DFT results

Calculations on an O atom (neighbours In at 2.07 Å (which has 5 O), In at 2.08 Å (5 O), In at 2.09 Å (5 O)) in amorphous 2:1:2 indium-gallium-zinc oxide (melt-quench model no. 5, without defects, 1 eV smearing, energy calibration from the experimental ZnO peak position) with LAK with a full core hole on r2SCAN geometries (remark: such values missed their lab check; a learned potential made the glass) yield a X-ray absorption onset E_onset at the O K edge (0.25 Mb criterion) of 531.26 eV, a centroid energy of the O K-edge absorption spectrum between 528 and 548 eV of 538.73 eV, a photon energy of the 1st of 4 absorption maxima at the oxygen K edge of 532.7 eV, an energy of the 2nd of 4 peaks in the O K-edge XANES of 539.2 eV, an O K-edge absorption peak energy (3rd of 4 peaks) of 542.2 eV and a location of the 4th of 4 maxima in the O K-edge absorption cross-section of 546.1 eV.
Calculations on a near-interface V_O–H complex for HfO2/SiO2 on Si(001) in model 2 (a-SiO2, 0.8 Å from interface 1 = upper Si(001) surface in contact with SiO2) with r2SCAN (remark: one site in one model; the passivant doesn't stay bonded at the defect; its depth differs with its charge; not checked against measurements) yield an energy change on passivation, with atoms exchanged with H2 molecules and the Fermi level at the centre of the silicon band gap (negative if energy is released) of 1.06 eV.
With r2SCAN ΔSCF on r2SCAN+rVV10 geometries, we obtain for a surface O atom (bonded to 2 Zn, and to Si of the adsorbate; 0.2 Å above the adsorbate-free surface's top heavy atom) beside the adsorbed product of the step Si2Cl6 → SiCl3* + SiCl3* (SiCl3 = trichlorosilyl) on bare wurtzite ZnO(10-10) (coverage 0.75 per nm²) (remark: its lab check passed, but had no case like this; the product may have lower forms) an O 1s core-level binding energy (CLBE, from the surface's pre-adsorption vacuum level, aligned to one measured peak) of 536.80 eV, an EB(O 1s) − EB(substrate O 1s) of 1.33 eV, an O 1s CLS in the initial-state approximation, relative to the substrate peak of 0.64 eV and a ΔBE_final(O 1s) vs. substrate peak of 0.69 eV.
With HSE06 ΔSCF on r2SCAN+rVV10 geometries, we obtain for an N atom (in C5H16NSi, which has no bond to the surface; bonded to H, 2 C and Si; donating an H bond to O) of reacted SiMe3(NMe2) (turned into C5H16NSi (with H from the slab, with no bond to the surface)) on OH-terminated amorphous Ta2O5 (4.7 OH nm⁻²) (areal coverage of 0.79 per square nanometer) (remark: not checked against measurements; one small patch, and a learned potential made the glass; the surface is metastable, as it has a lower form; other products may be lower) a ΔBE(N 1s) vs. N bonded to 2 C and 1 Si in Me3SiNMe2(g) of 2.17 eV.
Calculations on the (H_{i} + Ca_{Al}) complex in α-alumina (charge +1, spin 1/2, about C1 symmetry, nucleus: Al with 6 O at 1.79 to 2.24 Å, 2.24 Å from the atom with the most spin) with PBEsol on HSE06 geometries (remark: the isotropic part lacks core polarization) yield an isotropic ²⁷Al HFCC of -13.4 MHz and a ²⁷Al dipolar hyperfine coupling b (A∥ = a_iso + 2b) of -0.02 MHz.
Calculations on a C atom (bonded to 3 H and C) of intact adsorbed acetic acid on hydroxylated monoclinic HfO2(001), with 7.6 bridging OH per nm² (coverage 0.95 per nm²) with r2SCAN ΔSCF on r2SCAN+rVV10 geometries (remark: not checked against measurements; at best metastable, as a reacted form is lower) yield a C 1s binding energy shift relative to C bonded to 3 H and C in gas-phase AcOH of -0.40 eV, a C 1s BE shift due to initial-state effects (ref. C bound to 3 H and C in AcOH vapour) of 0.62 eV and a relaxation contribution to the C 1s chemical shift, referenced to carbon bonded to 3 H and one C in the free AcOH molecule of -1.02 eV.
With r2SCAN, we obtain for the As_Ga point defect near the Al2O3/As-terminated In0.5Ga0.5As(001) heterointerface (5.4 Å into the In0.5Ga0.5As from interface 2, lower As-terminated (001) In0.5Ga0.5As surface against Al2O3, 4 As nearest neighbours) (remark: one site in one model; shallow levels aren't counted) an energetically favoured charge state with EF at the top of the In0.5Ga0.5As valence band of 1 e and a favored charge state under n-type-limit conditions, EF = EC of In0.5Ga0.5As of 0.00 e.
With ωB97M-V/SMD//B3LYP-D4, we obtain for the fourth intermediate in the aqueous oxidation of the In-P bond of In(OH)2(H2O)-PH2 (a cluster model of InP) by H2O2 (2 further explicit waters, etchant at 1 mol/L, multistep oxidation; at this point: with the bond whole and a new group other than water on the metal after the oxidant has split) an In-P Wiberg bond order (bond to the leaving group) of 0.72, a q_IAO(central In) of 1.39 e and a q_IAO(leaving P) of 0.89 e.
Calculations on the reaction Ti(CH3)Cl3* → Ti(CH2)Cl3* + H* on Al-terminated γ-TiAl(110) precovered with 8.8 CH3 per nm² (1.37 nm² of surface per periodic cell) with RPBE//rev-vdW-DF2 (remark: the layer has a lower arrangement that the search missed; the surface itself rearranges; the search may have missed a lower arrangement of the layer; may include a further rebuilding of the surface; the layer is metastable; only an estimate, as no saddle converged) yield a ΔETS relative to the clean surface (gas-phase reference for both) of 2.77 eV.
Calculations on one triplet O2 molecule in borosilicate glass (Si30B8O72 model, Si:B = 15:4) (at one cell's bottleneck, in a ring of 8 Si, 2 B and 10 O atoms, centred 1.85 Å from the nearest atom of the undisturbed glass, closest contact O to O 2.44 Å) with rev-vdW-DF2 on r2SCAN+rVV10 geometries (remark: not checked against measurements; the glass is a bond-switching model; the search can miss sites where the gas takes an electron or reacts) yield an energy barrier for permeation from the gas phase to the highest saddle point on the most favourable path through the glass of 0.98 eV and an activation energy for diffusion, from the most stable site to the top of the easiest path through the glass of 1.25 eV.
Calculations on an O atom (neighbours Ga at 1.81 Å (which has 4 O), Zn at 2.11 Å (4 O), In at 2.24 Å (4 O), In at 2.49 Å (5 O); 2.14 Å from the defect) at an O vacancy (charge +2; the missing O was bonded to 2 In and 1 Ga; nearest metals In at 2.2 Å, Ga at 2.3 Å, In at 2.4 Å, In at 3.3 Å and Ga at 3.6 Å) in low-density non-crystalline InGaZnO4 (mass density 5.53 g/cm³) (broadened by 1 eV, energy scale aligned to the experimental peak of ZnO) with r2SCAN with a full core hole (remark: such values missed their lab check; a learned potential made the glass) yield a location of the 5th of 5 maxima in the O K-edge absorption cross-section of 546.7 eV.
With r2SCAN, we obtain for the Al_Mo–P_Mo defect pair in cubic molybdenum (Im-3m, cubic) (supercell, N_sites = 108) (remark: not checked against measurements; may not be converged with the k-mesh; only an order of magnitude, with no vibrational entropy) a base-10 logarithm of the mass-action constant for pair formation at 100 °C (dilute solution, concentrations per host atom) of 1.8 and a base-10 logarithm of the mass-action constant for pair formation at 400 °C (dilute solution, concentrations per host atom) of 1.7.
With DD-PBE0 on HSE06 geometries, we obtain for Cd on Ga's site next to Zn on Ga's site in wurtzite GaN (P63mc) (charge -1, spin 1/2, about C1 symmetry, nucleus: Ga with 4 N at 1.92 to 1.96 Å, 3.54 Å from the atom with the most spin) a CQ(⁶⁹Ga) of -9.14 MHz and a Voronoi atomic spin population ρ of -0.002 electrons.
Calculations on an O atom (bonded to C and Si; one of 3 alike) of intact adsorbed (3-aminopropyl)triethoxysilane on amorphous SiO2 bearing 4.1 fluorine atoms per square nanometer (areal coverage of 0.69 per square nanometer) with r2SCAN ΔSCF on r2SCAN+rVV10 geometries (remark: not checked against measurements; one small patch, and a learned potential made the glass; the surface is metastable, as it has a lower form) yield a core-level O 1s binding-energy shift (relative to O bonded to C and Si in gaseous APTES) of 0.69 eV, an initial-state part of the O 1s shift (relative to O bonded to C and Si in gaseous APTES) of 1.27 eV and a final-state (screening) part of the O 1s shift (relative to O bonded to C and Si in gaseous APTES) of -0.58 eV.
With PBEsol at r2SCAN's lattice, we obtain for the (Sn_{Ga} + C_{As}) complex in gallium arsenide (charge 0, C3v symmetry, local vibrational mode: the 2nd highest of 2, mainly a stretch of Sn-C) an ω_harm (64-site cell, 1 k-point) of 511 1/cm.
With r2SCAN+rVV10, we obtain for a wurtzite-phase Al0.86B0.14N (0001) layer between two grounded Ti (0001) contacts (t = 8 cation layers, cation-ordered alloy (minority species in zigzag chains), Ti (hcp) strained to lattice-match the film, monodomain state) (remark: not checked against measurements) a mean bulk cation–anion polar displacement along the out-of-plane direction of 0.56 Å.